Experimentally, NiO (R-3m) has an ordered moment of 2 μB (rhombohedral, for Ni, neutron diffraction). With PBE, we obtain for NiO (space group R-3m) a highest spin moment of any atom of 1.350 μB.
Calculations on scandium copper aluminum oxide (ScCu2AlO4) (space group No. 164) with MACE-MPA-0 (machine-learned potential) yield a compression modulus of 136 GPa.